Relaxed structures from a DFT study of interstitial C next to interstitial O in SiC (P63mc)

They can include metastable forms and reference structures, such as a clean host or a free molecule. Learned potentials proposed many of the starting structures, and made any amorphous part.

A periodic cell (C81OSi80, charge -1, net moment 1 μB), relaxed in HSE06:
162
Lattice="-6.1558 10.6622 0 7.6948 -2.6655 -10.0772 -12.3116 -5.3311 0" pbc="T T T"
Si -6.157 -5.327 -10.062
Si 4.596 -2.657 -10.051
Si 3.059 0.018 -10.059
Si 1.527 2.674 -10.074
Si -3.081 5.341 -10.067
Si -9.218 -0.005 -10.047
Si -10.758 2.673 -10.043
C -3.091 -5.408 -8.254
C -1.551 -2.81 -8.313
C -6.158 -5.332 -8.178
C -7.697 -2.674 -8.186
C -4.633 -2.666 -8.229
C 1.533 -2.668 -8.195
C 4.608 -2.661 -8.163
C -9.222 -0.017 -8.168
C -6.146 -0.02 -8.19
C -3.1 0.006 -8.22
C 0.02 0.007 -8.21
C 3.068 0.001 -8.171
C -10.777 2.646 -8.167
C -7.686 2.634 -8.191
C -4.609 2.643 -8.196
C -1.54 2.654 -8.179
C 1.532 2.663 -8.184
C -6.149 5.274 -8.234
C -3.088 5.321 -8.175
C -0.009 5.324 -8.183
Si -1.544 -0.966 -7.994
Si -3.137 -3.649 -7.703
Si 0.02 -3.625 -7.651
Si -4.629 -6.248 -7.565
Si -6.155 -3.556 -7.552
Si -7.683 -0.902 -7.552
Si -4.594 -0.892 -7.556
Si -9.231 1.76 -7.554
Si -6.142 1.754 -7.56
Si 3.07 1.776 -7.551
Si -7.695 4.413 -7.589
Si -4.614 4.414 -7.569
Si -1.545 4.434 -7.555
Si 1.534 4.439 -7.559
Si -3.087 7.102 -7.551
Si -0.012 7.096 -7.552
Si 1.52 -0.884 -7.547
Si 4.61 -0.886 -7.549
Si -3.078 1.756 -7.548
Si -0.001 1.762 -7.547
O -1.554 -1.424 -6.344
C -3.21 -3.749 -5.858
C -6.128 7.016 -5.755
C -7.698 -6.217 -5.657
C -9.231 -3.554 -5.658
C -6.132 -3.547 -5.661
C -10.768 -0.883 -5.665
C -7.678 -0.899 -5.66
C -4.567 -0.888 -5.652
C -12.329 1.76 -5.661
C -9.233 1.763 -5.664
C -6.148 1.759 -5.664
C -3.093 1.807 -5.65
C -10.8 4.388 -5.673
C -7.697 4.407 -5.689
C -4.622 4.428 -5.671
C -1.548 4.442 -5.66
C -3.104 7.113 -5.655
C 1.514 -0.885 -5.643
C 0.008 1.8 -5.646
Si -1.637 -2.957 -5.55
C -1.528 -0.741 -5.052
Si -9.263 5.25 -5.078
Si -6.157 5.288 -5.055
Si -9.233 -5.333 -5.034
Si -6.149 -5.33 -5.045
Si -7.673 -2.676 -5.043
Si -4.54 -2.669 -5.029
Si -10.762 -2.65 -5.039
Si -9.223 -0.008 -5.047
Si -6.134 -0.016 -5.037
Si -10.787 2.635 -5.045
Si -7.691 2.643 -5.048
Si -4.626 2.674 -5.033
Si -1.547 2.673 -5.026
Si -3.091 5.33 -5.041
Si -0.008 5.323 -5.045
Si -4.657 7.997 -5.035
Si -1.55 7.994 -5.042
Si -3.153 0.102 -4.879
Si 0.093 0.094 -4.886
C -1.943 -1.941 -4.192
C -10.764 -2.657 -3.154
C -7.679 -2.671 -3.161
C -12.314 0.002 -3.163
C -9.227 -0.001 -3.164
C -13.845 2.666 -3.158
C -10.766 2.667 -3.162
C -7.692 2.672 -3.162
C -12.296 5.327 -3.158
C -3.087 5.338 -3.152
C -9.221 5.358 -3.187
C -6.164 5.352 -3.167
C -9.223 -5.328 -3.147
C -4.608 -2.675 -3.14
C -6.146 0.004 -3.15
C -4.635 2.694 -3.142
C -1.539 2.682 -3.136
C -4.614 8.011 -3.143
C -3.128 0.11 -3.017
C 0.047 0.054 -3.028
C -7.622 8.108 -2.884
Si -10.733 -4.418 -2.475
Si -7.677 -4.45 -2.529
Si -12.307 -1.77 -2.523
Si -9.219 -1.784 -2.547
Si -6.141 -1.781 -2.523
Si -3.08 -1.725 -2.536
Si -13.854 0.89 -2.53
Si -10.773 0.888 -2.541
Si -7.687 0.89 -2.537
Si -4.652 0.94 -2.455
Si -1.542 0.924 -2.454
Si -15.377 3.553 -2.521
Si -12.306 3.553 -2.529
Si -9.226 3.573 -2.539
Si -6.165 3.581 -2.521
Si -3.086 3.564 -2.511
Si -10.762 6.228 -2.52
Si -4.625 6.231 -2.518
Si -7.685 6.273 -2.517
Si -6.087 8.932 -2.401
C -9.228 -1.809 -0.677
C -10.785 0.875 -0.662
C -7.688 0.882 -0.656
C -9.233 3.575 -0.653
C -10.747 -4.456 -0.607
C -12.311 -1.785 -0.631
C -6.159 -1.776 -0.628
C -13.86 0.885 -0.64
C -4.642 0.917 -0.581
C -1.536 0.893 -0.574
C -15.38 3.542 -0.624
C -12.306 3.545 -0.643
C -6.165 3.569 -0.632
C -3.084 3.554 -0.614
C -13.837 6.198 -0.64
C -10.767 6.222 -0.622
C -7.698 6.235 -0.62
C -4.622 6.222 -0.62
C -9.274 8.918 -0.583
C -6.12 8.9 -0.539
Si -9.235 -0.024 -0.084
Si -10.764 -2.689 -0.038
Si -7.691 -2.689 -0.037
Si -12.321 0.002 -0.034
Si -6.164 0.004 -0.005
Si -13.838 2.657 -0.006
Si -10.751 2.653 -0.029
Si -7.715 2.659 -0.023
Si -15.372 5.315 0
Si -12.298 5.318 -0.009
Si -9.231 5.336 -0.001
Si -3.083 5.332 0.001
Si -7.714 8.023 -0.004

A periodic cell (C81OSi80), relaxed in HSE06:
162
Lattice="-6.1558 10.6622 0 7.6948 -2.6655 -10.0772 -12.3116 -5.3311 0" pbc="T T T"
Si -6.146 -0.012 -10.074
Si -1.622 2.575 -10.052
Si 1.537 2.616 -10.065
Si -4.637 2.656 -10.075
Si -4.593 -7.777 -10.026
Si -7.632 -2.734 -10.047
Si -9.053 -0.194 -9.937
Si -0.2 5.101 -9.919
C -6.148 -5.339 -8.188
C -3.076 -5.331 -8.197
C -7.672 -2.684 -8.16
C -4.618 -2.671 -8.191
C -1.539 -2.664 -8.2
C 1.543 -2.668 -8.202
C 4.625 -2.671 -8.2
C -6.157 -0.007 -8.181
C -3.092 -0.007 -8.196
C -0.002 0.004 -8.208
C 3.087 -0.003 -8.201
C -1.576 2.646 -8.169
C -10.768 2.668 -8.174
C -7.699 2.664 -8.19
C -4.63 2.659 -8.185
C 1.543 2.658 -8.184
C -6.16 5.329 -8.196
C -3.088 5.319 -8.193
C -9.213 -0.017 -8.119
C -0.033 5.305 -8.107
Si -3.08 -3.555 -7.569
Si 0.001 -3.554 -7.57
Si -4.616 -0.898 -7.552
Si -1.544 -0.882 -7.582
Si 1.542 -0.883 -7.585
Si 4.62 -0.893 -7.561
Si -6.161 1.773 -7.55
Si -0.012 1.783 -7.574
Si 3.085 1.768 -7.552
Si -7.696 4.446 -7.557
Si -4.628 4.439 -7.554
Si -3.073 7.099 -7.576
Si -4.611 -6.207 -7.535
Si -6.142 -3.567 -7.538
Si -7.665 -0.913 -7.51
Si -9.223 1.781 -7.544
Si -3.1 1.761 -7.541
Si -1.584 4.417 -7.508
Si 1.536 4.422 -7.531
Si -0.009 7.108 -7.549
C -7.693 -6.22 -5.666
C -9.232 -3.55 -5.66
C -3.091 -3.559 -5.69
C -10.771 -0.882 -5.651
C -4.617 -0.892 -5.658
C -1.542 -0.865 -5.704
C 1.542 -0.867 -5.706
C -12.307 1.78 -5.662
C -9.232 1.781 -5.658
C -6.16 1.777 -5.658
C -3.09 1.776 -5.653
C -0.004 1.816 -5.702
C -10.769 4.446 -5.652
C -7.697 4.447 -5.666
C -4.623 4.446 -5.664
C -6.156 7.118 -5.683
C -3.061 7.102 -5.697
C -6.152 -3.56 -5.65
C -7.686 -0.894 -5.635
C -1.558 4.445 -5.637
Si -1.563 -2.648 -5.102
Si 0 0.045 -5.116
Si -4.59 8.011 -5.107
Si -6.155 -5.334 -5.03
Si -7.691 -2.672 -5.027
Si -4.614 -2.67 -5.034
Si -9.231 0.004 -5.031
Si -6.149 0.002 -5.026
Si -3.077 0 -5.04
Si 3.076 0.002 -5.047
Si -10.771 2.669 -5.032
Si -7.695 2.674 -5.033
Si -4.622 2.672 -5.032
Si -1.547 2.67 -5.039
Si 1.537 2.673 -5.045
Si -9.227 5.34 -5.024
Si -6.159 5.34 -5.036
Si -3.093 5.342 -5.021
Si -0.007 5.334 -5.034
Si -1.539 7.996 -5.042
C -1.618 -2.606 -3.265
C 0.003 0.083 -3.275
C -4.531 8.046 -3.268
C -9.229 -5.315 -3.151
C -10.769 -2.643 -3.159
C -1.543 2.684 -3.156
C -6.158 5.324 -3.161
C -7.696 -2.662 -3.144
C -4.628 -2.665 -3.144
C -12.314 0.009 -3.15
C -9.231 0.009 -3.149
C -6.152 0.005 -3.143
C -3.081 0.013 -3.146
C -13.839 2.668 -3.15
C -10.77 2.669 -3.149
C -7.696 2.67 -3.148
C -4.617 2.672 -3.146
C -12.314 5.331 -3.146
C -9.22 5.348 -3.142
C -3.096 5.355 -3.14
Si -6.139 8.936 -2.757
Si -10.778 -4.419 -2.556
Si -1.529 0.905 -2.556
Si -7.694 -4.438 -2.519
Si -12.313 -1.767 -2.527
Si -9.231 -1.766 -2.525
Si -6.158 -1.776 -2.521
Si -3.086 -1.77 -2.541
Si -13.862 0.889 -2.52
Si -10.773 0.893 -2.521
Si -7.692 0.896 -2.521
Si -4.613 0.898 -2.52
Si -15.379 3.565 -2.547
Si -12.308 3.553 -2.522
Si -9.233 3.568 -2.522
Si -6.156 3.565 -2.528
Si -3.081 3.576 -2.525
Si -10.766 6.213 -2.52
Si -7.655 6.286 -2.477
Si -4.657 6.283 -2.486
O -6.182 7.359 -1.716
C -6.095 9.379 -0.916
C -10.736 -4.375 -0.641
C -12.308 -1.776 -0.629
C -9.218 -1.758 -0.632
C -6.158 -1.786 -0.627
C -13.837 0.879 -0.62
C -10.775 0.872 -0.628
C -7.686 0.884 -0.63
C -4.603 0.868 -0.627
C -1.548 0.916 -0.643
C -15.408 3.536 -0.621
C -12.321 3.546 -0.626
C -9.265 3.499 -0.627
C -6.151 3.525 -0.631
C -3.062 3.524 -0.628
C -7.811 6.064 -0.567
C -4.521 6.096 -0.572
C -13.863 6.21 -0.624
C -10.8 6.199 -0.622
C -6.199 8.087 -0.562
C -9.219 8.848 -0.617
Si -13.849 -2.657 -0.004
Si -7.697 -2.67 -0.004
Si -10.748 -2.622 -0.007
Si -12.305 -0.005 -0.002
Si -9.224 0.007 -0.008
Si -6.151 -0.007 -0.009
Si -3.062 -0.018 -0.006
Si -10.792 2.637 -0.005
Si -4.607 2.648 -0.01
Si -7.699 2.654 -0.014
Si -15.399 5.331 0
Si -10.793 7.975 -0.004

A periodic cell (C81OSi80, charge -1, net moment 1 μB), relaxed in HSE06:
162
Lattice="-6.1558 10.6622 0 7.6948 -2.6655 -10.0772 -12.3116 -5.3311 0" pbc="T T T"
Si -4.605 -7.8 -10.071
Si -6.161 -0.013 -10.072
Si 1.542 2.613 -10.063
Si -4.64 2.654 -10.074
Si -7.629 -2.742 -10.041
Si -1.622 2.571 -10.049
Si -9.091 -0.217 -9.935
Si -0.156 5.101 -9.935
C -6.147 -5.338 -8.182
C -3.076 -5.33 -8.195
C -7.668 -2.69 -8.15
C -4.618 -2.672 -8.187
C -1.539 -2.666 -8.198
C 1.543 -2.67 -8.201
C 4.626 -2.673 -8.199
C -6.157 -0.01 -8.175
C -3.093 -0.009 -8.193
C -0.003 0.002 -8.206
C 3.088 -0.005 -8.198
C -1.579 2.643 -8.165
C -10.769 2.66 -8.192
C -7.702 2.66 -8.189
C -4.631 2.657 -8.182
C 1.544 2.653 -8.178
C -6.161 5.325 -8.195
C -3.087 5.317 -8.192
C -9.204 -0.029 -8.102
C -0.035 5.298 -8.104
Si -3.081 -3.558 -7.566
Si 0.001 -3.557 -7.568
Si -1.544 -0.884 -7.578
Si 1.542 -0.885 -7.583
Si 4.622 -0.896 -7.559
Si -9.228 1.772 -7.551
Si -0.012 1.783 -7.572
Si -7.699 4.442 -7.557
Si -4.627 4.437 -7.553
Si -3.07 7.097 -7.575
Si -0.004 7.101 -7.556
Si -4.61 -6.219 -7.544
Si -6.141 -3.57 -7.53
Si -7.666 -0.916 -7.503
Si -4.617 -0.899 -7.548
Si -6.165 1.771 -7.549
Si -3.101 1.76 -7.537
Si 3.086 1.766 -7.548
Si -1.579 4.417 -7.509
Si 1.537 4.421 -7.529
C -7.695 -6.221 -5.663
C -9.232 -3.553 -5.654
C -3.092 -3.562 -5.69
C -4.616 -0.894 -5.653
C -1.542 -0.868 -5.702
C 1.54 -0.868 -5.706
C -12.309 1.779 -5.662
C -9.234 1.778 -5.658
C -6.161 1.775 -5.654
C -0.006 1.816 -5.701
C -10.768 4.442 -5.655
C -7.698 4.444 -5.666
C -4.623 4.444 -5.663
C -6.156 7.114 -5.684
C -3.063 7.101 -5.697
C -6.15 -3.562 -5.642
C -10.772 -0.885 -5.646
C -7.682 -0.898 -5.626
C -3.091 1.774 -5.649
C -1.561 4.444 -5.635
Si -1.563 -2.653 -5.096
Si -0.001 0.046 -5.109
Si -4.592 8.01 -5.1
Si -6.154 -5.339 -5.028
Si -7.691 -2.675 -5.02
Si -4.611 -2.672 -5.027
Si -9.231 0.002 -5.03
Si -6.148 0 -5.021
Si -3.075 -0.002 -5.033
Si 3.073 -0.001 -5.04
Si -10.773 2.666 -5.032
Si -7.698 2.672 -5.032
Si -4.623 2.671 -5.027
Si -1.548 2.671 -5.034
Si 1.535 2.672 -5.039
Si -9.228 5.338 -5.02
Si -6.16 5.337 -5.032
Si -3.095 5.343 -5.014
Si -0.009 5.332 -5.032
Si -1.542 7.993 -5.038
C -1.615 -2.613 -3.269
C 0.001 0.093 -3.278
C -4.543 8.05 -3.272
C -10.77 -2.643 -3.155
C -1.546 2.687 -3.152
C -6.159 5.314 -3.164
C -9.232 -5.317 -3.146
C -7.695 -2.665 -3.137
C -4.624 -2.666 -3.139
C -12.317 0.011 -3.147
C -9.231 0.009 -3.146
C -6.151 0.003 -3.138
C -3.079 0.012 -3.141
C -13.847 2.669 -3.146
C -10.772 2.669 -3.147
C -7.698 2.667 -3.146
C -4.617 2.67 -3.142
C -12.314 5.329 -3.143
C -9.217 5.349 -3.138
C -3.105 5.36 -3.135
Si -6.153 8.942 -2.727
Si -10.784 -4.424 -2.545
Si -7.698 -4.443 -2.514
Si -12.315 -1.766 -2.523
Si -9.233 -1.767 -2.521
Si -6.154 -1.779 -2.516
Si -3.071 -1.773 -2.533
Si -13.87 0.889 -2.517
Si -10.776 0.892 -2.519
Si -7.692 0.895 -2.518
Si -4.609 0.896 -2.515
Si -1.526 0.906 -2.543
Si -15.399 3.561 -2.536
Si -12.315 3.551 -2.518
Si -9.234 3.57 -2.519
Si -6.157 3.563 -2.524
Si -3.083 3.583 -2.519
Si -10.763 6.211 -2.517
Si -7.634 6.295 -2.46
Si -4.684 6.3 -2.459
O -6.163 7.307 -1.707
C -6.135 9.395 -0.967
C -10.738 -4.355 -0.637
C -12.309 -1.768 -0.625
C -9.215 -1.753 -0.628
C -6.155 -1.79 -0.623
C -13.837 0.878 -0.615
C -10.775 0.871 -0.625
C -7.685 0.882 -0.627
C -4.601 0.864 -0.623
C -1.557 0.951 -0.635
C -15.423 3.525 -0.612
C -12.326 3.543 -0.621
C -9.27 3.492 -0.624
C -6.152 3.517 -0.627
C -3.061 3.523 -0.622
C -7.815 6.045 -0.56
C -4.506 6.063 -0.56
C -13.869 6.205 -0.621
C -10.802 6.196 -0.619
C -9.208 8.845 -0.614
C -6.166 8.065 -0.516
Si -7.698 -2.674 -0.003
Si -13.852 -2.649 0
Si -10.748 -2.618 -0.006
Si -12.306 -0.003 0
Si -9.223 0.008 -0.006
Si -6.148 -0.01 -0.008
Si -3.048 -0.017 -0.01
Si -10.796 2.635 -0.003
Si -4.604 2.646 -0.009
Si -7.7 2.653 -0.012
Si -15.418 5.324 -0.004
Si -10.78 7.975 -0.003
